Simulation summary

orthorhombic calcium dichloride (Pnnm, orthorhombic) was studied in PBE0, where its computed electronic band gap equals 7.76 eV. Experiment gives CaCl2 (Pnnm) a band gap of 10.5 eV (single crystal, XPS and quantum yield).
Bi2 O7 Os2 (Fd-3m, cubic) (+1.5% (001) biaxial strain, out-of-plane dimension fixed) was studied in PBEsol, where its computed electronic band gap equals 0.00 eV.
inverse spinel magnesium gallium oxide (Imma, orthorhombic) was studied in HSE06@PBE, where its computed electronic band gap equals 4.09 eV.
K1 La1 O6 Sn2 (P4/mmm, tetragonal) was studied in GW (G0W0 from PBE), where its computed electronic band gap equals 2.43 eV.
Within optB88-vdW, As2 Mg2 Na1 (R-3m, rhombohedral) is found to have a computed electronic band gap of 0.00 eV.
Within PBEsol, TlBiTe2 (thallium bismuth ditelluride) (R-3m, rhombohedral) is found to have a computed electronic band gap of 0.35 eV.
CoF2 (cobalt difluoride) (P4_2/mnm, tetragonal) ((001)-plane biaxial strain: +0.8%) was studied in LDA, where its computed electronic band gap equals 0.00 eV.
Within HSE06, Au1 Bi1 O8 Te2 (P2, monoclinic) (under 12 GPa) (remark: doubtful: the step to a band edge, which was taken from another method's bands, may not hold here) is found to have a computed electronic band gap of 0.47 eV.
AsI3 (R-3) (-1% uniaxial strain along [1-100]) was studied in LAK, where its computed electronic band gap equals 2.42 eV. As measured, unstrained AsI3 (R-3) has a band gap of 2.54 eV (single crystal, linear extrapolation to 0 K).
tetragonal lead titanium oxide (P4mm, tetragonal) ((001)-plane biaxial strain: +0.8%) was studied in HSE06, where its computed electronic band gap equals 2.85 eV.
Within HSEsol, Al1 In1 N4 Sb2 (P-4m2, tetragonal) is found to have a computed electronic band gap of 0.00 eV.
bct Sn (I4/mmm) (started as I4/mmm) was studied in WC, where its computed electronic band gap equals 0.00 eV. In experiments on Sn (α (gray tin), Fd-3m), the band gap is 0.0 eV (zero-gap).
Si5C2Ge3 (I-4m2) was studied in PBEsol, where its computed electronic band gap equals 0.00 eV.
ZnSnN2 (R-3m) was studied in HSE06@PBE, where its computed electronic band gap equals 1.87 eV.
Within PBEsol, a two-dimensional crystal of Ca1 Cl4 Zn1 is found to have a computed electronic band gap of 4.20 eV.
Ge1 S4 Sb2 (R3m, rhombohedral) was studied in r2SCAN+rVV10, where its computed electronic band gap equals 0.24 eV.